DFT results

Within ωB97M-V//r2SCAN+rVV10, the reaction O-Mo(NMe2)3* → O-MoH(NMe2)2* + MeN=CH2 (β-hydride elimination; following O-H* + Mo(NMe2)4 → O-Mo(NMe2)3* + HNMe2; the grafted Mo is bonded to one O of the surface) on α-cristobalite SiO2(101) surface with a single-silanol density of 4.9 nm⁻² (surface supercell of 1.63 nm²) (remark: not checked against measurements) is found to have a surface reaction energy excluding product desorption of 1.02 eV. the reaction CH4* → CH3* + H* on Ru(10-11) was studied in RPBE//rev-vdW-DF2 (remark: not checked against measurements), where its ΔrE for separately adsorbed species equals -0.28 eV. the IrCl(CO)3 + B → Ir(CO)3 + BCl reaction with all species adsorbed on Ir(111) was studied in rev-vdW-DF2 (remark: this method puts whole depositions too far uphill), where its ΔrE for separately adsorbed species equals -0.80 eV. Within rev-vdW-DF2, the surface reaction SiHN(C(CH3)(NCH(CH3)2))(CH(CH3)2)(ads) → SiN(C(CH3)(NCH(CH3)2))(CH(CH3)2)(ads) + H(ads) on Cu(111) (remark: not checked against measurements) is found to have a ΔrE for separately adsorbed species of -0.16 eV. Within rev-vdW-DF2, loss of one H atom from adsorbed CH3N(CH2)CCH2 to the surface, forming CH2CN(CH2)CH2* and H*, on Si-terminated NiSi2(111) (remark: not checked against measurements) is found to have a ΔrE for separately adsorbed species of 0.17 eV. Within ωB97M-V//r2SCAN+rVV10, the reaction N-H* + Ru(EtCp)(dmpd) → N-Ru(EtCp)* + Hdmpd (Ru(EtCp)(dmpd) = (2,4-dimethylpentadienyl)(ethylcyclopentadienyl)ruthenium) at a full inhibitor layer of acetic acid (bound by AcOH + NH2* → C2H3O2* + NH3; 4.3 per nm²), less one molecule per cell, on a-Si3N4 slab terminated by NH2 (4.3 nm⁻²) and NH (4.3 nm⁻²) (supercell area of 1.16 nm²) (remark: not checked against measurements; its edge-sharing tetrahedra may be unusually reactive; one patch of a glass that a learned potential made; the slab has a lower form) is found to have a reaction energy to the adsorbed products, relative to the separated reactants of 1.20 eV and a ΔEr for non-interacting reactants going to non-interacting products of 1.82 eV. Within rev-vdW-DF2//r2SCAN+rVV10, the etch step (*Si)2(*SiF)SiF + HF(g) → (*Si)(*SiF)SiF2 + *SiH (HF breaking the Si-Si back bond; doped with P; P in place of a subsurface Si, two bonds from the site) on Si(100)-(2×1), with one F on each dimer atom (1.18 nm² cell) (remark: not checked against measurements; a state is metallic, and so sensitive to the k-mesh; for very heavy doping, and the dopant's effect is uncertain by about 0.1 eV) is found to have a product energy relative to the separated reactants of -0.50 eV. the reaction CH2CH* → CH2C* + H* on Al/Co-terminated CoAl(110) was studied in r2SCAN+rVV10//rev-vdW-DF2 (remark: not checked against measurements; the slab's lower magnetic state isn't used), where its ΔrE for separately adsorbed species equals -0.62 eV. the H-transfer step from adsorbed NH2N to the Rh(111) surface, NH2N* → NHN* + H* was studied in r2SCAN+rVV10//rev-vdW-DF2 (remark: not checked against measurements; the slab's lower magnetic state isn't used), where its ΔrE for separately adsorbed species equals 0.08 eV. The reaction Cl* + H* → HCl(g) (recombinative desorption; both atoms leave one Ge atom) with both atoms from the first of two neighbouring top atoms that aren't dimerised (GeH-Cl and GeH-H) on otherwise H-covered Ge(001)-2×1, strained by −3.0% in its plane (2.41 nm² cell) was studied in ωB97M-V//r2SCAN+rVV10 (remark: not checked against measurements), where its ΔE to the non-interacting products (reaction energy) equals 1.55 eV, its surface reaction energy excluding product desorption equals 1.35 eV and its product desorption energy equals 0.20 eV. the reaction CH3C(CH2)CH2* + O* → tmm* + OH* on Mo(111) (tmm: trimethylenemethane) was studied in rev-vdW-DF2 (remark: not checked against measurements), where its ΔrE for separately adsorbed species equals 0.19 eV. Within rev-vdW-DF2//r2SCAN+rVV10, the reaction O-H* + MoOCl4 → O-MoOCl3* + HCl on disordered RuO2 layer on Ru(0001), with 3.8 OH per nm² (a model of ruthenium's native oxide) (1.57 nm² cell) (remark: not checked against measurements; its electronic state is in doubt; one patch of a glass that a learned potential made; other bonds change too) is found to have a reaction energy to the adsorbed products, relative to the separated reactants of -1.61 eV, a ΔEr for non-interacting reactants going to non-interacting products of -1.15 eV and a by-product desorption energy of 0.46 eV. the elementary step SiBr2CH3* + * → CH3* + SiBr2* on Si-terminated NbSi2(10-12) was studied in optB88-vdW//rev-vdW-DF2 (remark: not checked against measurements), where its ΔrE for separately adsorbed species equals 0.08 eV. Within rev-vdW-DF2 on r2SCAN+rVV10 geometries, the reaction Al-O + CH3OH → Al-OCH3 + H-O of one molecule with one Al-O bond in a-Al2O3 (arithmetic mean across 3 typical bonds) (remark: the same calculation in r2SCAN+rVV10 missed its lab check on reaction energies; a learned potential made the glass; the search is unsure in glasses with a metal; many such bonds gave no path; at some sites the attacked bond doesn't fully break; at some sites it includes a lasting rearrangement of the glass) is found to have an overall reaction energy from the free gas molecule and guest-free glass to the product (negative if downhill) of 3.39 eV. The reaction MoOF4 → MoOF3* + F* on bare C54-TiSi2(001) (1.57 nm² cell) was studied in rev-vdW-DF2//r2SCAN+rVV10 (remark: not checked against measurements; its electronic state is in doubt; other bonds change too; the slab has a lower form), where its reaction energy to the adsorbed products, relative to the separated reactants equals -5.27 eV. The reaction [C6H6N]* + MoCl5 → Cl* + [C6H6N]MoCl4 at a full inhibitor layer of aniline (bound by aniline → C6H6N* + ½ H2; 4.5 per nm²) on bare TiN(100) (1.78 nm² cell) was studied in r2SCAN+rVV10 (remark: not checked against measurements; in the adsorbed product the ligand only bridges to the surface; other bonds change too), where its reaction energy to the adsorbed products, relative to the separated reactants equals -1.51 eV. Within rev-vdW-DF2, the reaction MoI4* + Si* → MoI3* + SiI* on Si-terminated hexagonal MoSi2(10-11) (remark: this method puts whole depositions too far uphill; the surface itself rearranges) is found to have a ΔrE for separately adsorbed species of -0.20 eV. The reaction Zr(NMe2)4 → ZrC8H24N4(H)* (in which the surface's O-H bond parts, with what it took from the surface in brackets; Zr(NMe2)4 = tetrakis(dimethylamido)zirconium) on a-HfO2 (6.7 OH/nm²) (supercell area of 1.19 nm²) was studied in r2SCAN+rVV10 (remark: not checked against measurements; one patch of a glass that a learned potential made), where its reaction energy to the adsorbed products, relative to the separated reactants equals -3.01 eV. Within optB88-vdW//rev-vdW-DF2, loss of one Cl atom from adsorbed AlH(CH3)2Cl to the surface, forming AlH(CH3)2* and Cl*, on Al-terminated Al3Ta(110) (remark: this method puts whole depositions too far uphill) is found to have a ΔrE for separately adsorbed species of -0.03 eV. The reaction N-H* + HfCl4 → N-HfCl3* + HCl on amorphous Si2N2O (1.7 NH2/nm², 3.4 OH/nm², 3.4 NH/nm²) (supercell area of 1.18 nm²) was studied in optB88-vdW//r2SCAN+rVV10 (remark: not checked against measurements; its edge-sharing tetrahedra may be unusually reactive; one patch of a glass that a learned potential made; the slab has a lower form), where its reaction energy to the adsorbed products, relative to the separated reactants equals -0.59 eV, its ΔEr for non-interacting reactants going to non-interacting products equals -0.14 eV and its by-product desorption energy equals 0.45 eV. the reaction Zr(N(CH3)2)2* → Zr(N(CH3)2)* + N(CH3)2* on Si-terminated ZrSi2(021) (axes c < a < b) was studied in RPBE//rev-vdW-DF2 (remark: this method puts whole depositions too far uphill), where its ΔrE for separately adsorbed species equals -0.58 eV. Within RPBE//rev-vdW-DF2, the reaction Al(CH3CH(CH2)CH3)2(Cp)* → Al(CH3CH(CH2)CH3)(Cp)* + CH3CH(CH2)CH3* on Al-terminated RuAl(100) (remark: this method puts whole depositions too far uphill) is found to have a ΔrE for separately adsorbed species of -0.19 eV. Within RPBE//r2SCAN+rVV10, the reaction H* + H* → H2(g) (recombinative desorption) at neighbouring atoms of two dimers in one row (Ge-H and Ge-H) on otherwise clean Ge(001)-2×1 in which one C atom replaces the first atom's dimer partner (surface supercell of 2.56 nm²) (remark: not checked against measurements; a structure isn't fully relaxed; its electronic state is in doubt) is found to have a surface reaction energy excluding product desorption of 0.93 eV. Within RPBE//rev-vdW-DF2, the reaction Ta((CH3)3CNH)(NH)* → Ta((CH3)3CNH)N* + H* on N-terminated ε-TaN(10-11) (remark: this method puts whole depositions too far uphill) is found to have a ΔrE for separately adsorbed species of -0.52 eV. the reaction WH2Cp2* + H* → WHCp2* + H2* on W(110) was studied in optB88-vdW//rev-vdW-DF2 (remark: this method puts whole depositions too far uphill), where its ΔrE for separately adsorbed species equals 0.89 eV. the reaction acac* → CH3CCHC(CH3)O* + O* on Al/Rh-terminated RhAl(110) (acac: acetylacetonate) was studied in rev-vdW-DF2 (remark: not checked against measurements), where its ΔrE for separately adsorbed species equals -0.10 eV. the reaction HCO* → CH* + O* on Ru/Si-terminated CsCl-type RuSi(110) was studied in optB88-vdW//rev-vdW-DF2 (remark: not checked against measurements), where its ΔrE for separately adsorbed species equals -0.42 eV. Within optB88-vdW//r2SCAN+rVV10, the reaction aniline → NHPh* + H* (by N-H scission) on hydroxylated w-ZnO(0001) with 5.6 bridging OH nm⁻² (supercell area of 1.08 nm²) (remark: not checked against measurements; the polar slab has an unscreened field) is found to have a reaction energy to the adsorbed products, relative to the separated reactants of -1.19 eV. Within rev-vdW-DF2, the reaction Ir(CH2CHCH)(CO)3* → Ir(CO)3* + CH2CHCH* on Si-terminated IrSi(011) (axes b < a < c) (remark: this method puts whole depositions too far uphill) is found to have a ΔrE for separately adsorbed species of -1.24 eV. The etch step (*Ge)(*GeCl)(*Si)SiCl → the surface without it + SiCl2(g) (SiCl2 leaving, with its neighbour's Cl) on Si0.5Ge0.5(100)(2×1) with one Cl per dimer atom (cell area 1.22 nm²) was studied in rev-vdW-DF2//r2SCAN+rVV10 (remark: r2SCAN+rVV10 missed its lab check on desorption; for the first to leave a perfect terrace; one random arrangement of the alloy; other bonds change too), where its ΔEr for forming the separated products equals 3.44 eV. Within rev-vdW-DF2, the reaction AlH2(EtCp)* → AlH(EtCp)* + H* on Al/Ni-terminated NiAl(110) (remark: this method puts whole depositions too far uphill) is found to have a ΔrE for separately adsorbed species of -0.13 eV. Within optB88-vdW//rev-vdW-DF2, the reaction SiIN(CH3)2* → N(CH3)2* + SiI* on Si-terminated TiSi(210) (axes b < c < a) (remark: not checked against measurements) is found to have a ΔrE for separately adsorbed species of 0.61 eV.